Calculations on MoPtNi4 (F-43m) with HSEsol yield a density of states N(E) averaged over approximately EF ± 0.4 eV of 0.618 states/eV per atom.
Calculations on potassium substituting for barium (8-fold site) in rhombohedral Ba₄IrO₆ (No. 167) (1 in 16) with r2SCAN meta-GGA yield a total magnetization of the cell of 5 μ_B and a maximum site-projected spin moment of 0.702 μ_B.
Calculations on rhombohedral Ir₄Rh₂Co₂Al₇Ga (No. 166) (far pair) with r2SCAN meta-GGA yield a shortest Ga···Ga pair distance d_min of 5.095 Å.
Measurements on bulk ZnO (hexagonal, P63mc) find a band gap of 3.3 eV. With HSE06 hybrid DFT, we obtain for the (112̄0) rhombohedral zinc oxide surface (No. 160) (8.1 Å film) a theoretical Eg^dir of 2.900 eV.